BeGePAs [I2₁2₁2₁, no. 24] was studied in HSE03, where its shear sound speed (polycrystalline) equals 3.919 km s⁻¹ and its θ_D from the mean sound velocity equals 486.2 K.
LuTi₂Co₃ intermetallic [P4/mmm, no. 123] was studied in PBEsol (remark: doubtful: the cells may be in different spin or electronic states, so their differences needn't come from the stated change), where its frequency of the highest optical mode at Γ in the computed cell equals 299.1 cm⁻¹.
Within PBEsol, InGa₃NSb₃ [Cm, no. 8] is found to have a mean atomic volume of 22.3 Å3/atom.
Within r²SCAN+D3(BJ), TeSe2 [C2] is found to have a cell length b of 4.253 Å, a lattice parameter c of 5.330 Å, a ρ_calc of 5.476 g cm⁻³, a ⟨d_NN⟩ of 2.484 Å, a lattice angle β of the conventional cell of 91.19 degrees and a shortest Te–X distance (X in the first shell) of 2.604 Å.
Within PBEsol, MgHgS2 [R3m] (at 3 GPa) (remark: without LO-TO splitting) is found to have a highest Γ-point phonon frequency of 360 cm⁻¹.
Within LDA, CaLa2Te3 [P-3m1] is found to have an average DOS within approximately ±0.2 eV of the Fermi level of 0.486 states/eV per atom.
white tin (Sn) was studied in PBEsol, where its min. optical phonon freq. at Γ (imag. as negative) equals 44.30 cm⁻¹.
ordered Sr₀.₅Ca₀.₅S [R-3m, no. 166] was studied in PBEsol+D3, where its mean atomic volume equals 24.1 Å3/atom.
Within r2SCAN, ordered Al₁.₅Ga₀.₅SbBi [Fmm2, no. 42] is found to have a heat of formation of -0.13 eV atom⁻¹.
Within r2SCAN, AgYScAl intermetallic [F-43m, no. 216] is found to have a ρ_calc of 5.062 g cm⁻³, a ⟨d_NN⟩ of 3.059 Å, a lattice parameter along the a axis of 7.065 Å and a mean distance d_avg of the 8 nearest atoms from the Ag site of 3.059 Å.
LaNdIn₂O₂ (lanthanum neodymium indium oxide) [Imma, no. 74] was studied in HSE06, where its theoretical bandgap energy equals 0.00 eV.
ordered Sc₀.₅In₀.₂₅Ga₀.₂₅N [P2/m, no. 10] was studied in PBEsol on HSE06 bands + spin-orbit coupling (remark: doubtful), where its isotropic average of the electron mobility at T = 300 K equals 133.3 cm²/Vs, its electron mobility μ_n (avg. in strained plane, T = 300 K) equals 145.2 cm²/Vs, its electron mobility perpendicular to the strained plane at 300 K equals 109.3 cm²/Vs, its 300 K hole mobility μ_p, avg. over crystal directions equals 80.69 cm²/Vs, its hole mobility at 300 K averaged over directions in the strained plane equals 76.15 cm²/Vs and its out-of-plane hole mobility at 300 K (normal to the strain plane) equals 89.78 cm²/Vs.
ordered Al₀.₅In₀.₅N [P-4m2, no. 115] was studied in N12 (remark: doubtful), where its mean clamped-ion dielectric constant equals 6.099 and its polarization-averaged long-wavelength refractive index equals 2.470.
ordered Cs₀.₅Rb₀.₅AuBrF₂ [Cm, no. 8] was studied in r2SCAN (remark: doubtful: it relaxed to a cell whose proportions differ from the given one's by over 8%; without LO-TO splitting), where its highest Γ-point phonon frequency equals 583 cm⁻¹.
ordered GaGeTe₀.₂₅S₀.₇₅ [Pm, no. 6] was studied in HSE06 (remark: doubtful: it includes the strain energy of another functional's geometry), where its mixing energy relative to GaGeTe and GaGeS in the R-3m structure equals 6.976 meV/atom.
Within PBE0, ScBiS₃ (scandium bismuth sulfide) [P2₁/m, no. 11] is found to have a mean atomic volume of 26.2 Å3/atom.
Within OFR2, Ba₂GaO₃Cl [P4/nmm, no. 129] is found to have a hole effective mass (harmonic mean over directions) of 1.644 m_e.
AgPN₂ [I-42d, no. 122] was studied in BLYP, where its mean atomic volume equals 11.6 Å3/atom.
Within PET-OMat-S (machine-learned potential), PtNiGe2 [Pmc21] is found to have a mean atomic volume of 15.2 Å3/atom.
Within r²SCAN+D3(BJ)-ATM, BaBeGeO₄ [Cm, no. 8] (on the lattice of BaBeSiO4) is found to have a mean clamped-ion dielectric constant of 3.047 and a polarization-averaged long-wavelength refractive index of 1.746.
Ca2BiIO6 [R3] was studied in AM05 (remark: doubtful: it relaxed to a cell whose proportions differ from the given one's by over 8%), where its mean atomic volume equals 15.2 Å3/atom.
ordered AlZr₀.₅Ti₀.₅ [P4mm, no. 99] was studied in HSE06, where its heat of formation equals -0.19 eV atom⁻¹.
Within vdW-DF2, gamma-Mg₂GeO₄ (+3% uniaxial strain along [001], other dimensions held) is found to have a strain energy of 6.752 meV/atom and an axial stress under uniaxial loading (tensile positive) of 6.820 GPa.
Pb₃SrNb₂O₉ (lead strontium niobium oxide) [P-3m1, no. 164] was studied in HSE06, where its ρ_calc equals 7.273 g cm⁻³, its ⟨d_NN⟩ equals 2.106 Å, its lattice parameter along the a axis equals 5.836 Å, its lattice parameter c equals 8.043 Å and its first-shell ⟨d⟩ at the Pb site equals 2.826 Å.